Computed values

| formula | space group | case | functional | ionization potential [eV] |
|---|---|---|---|---|
| Al5P2As3 | I-4m2 | (100) surface, 7.9 Å film | WC | 5.35 |
| monoclinic YNbO4 | - | (010) slab, 10.9 Å thick | GGA-PBEsol | 7.11 |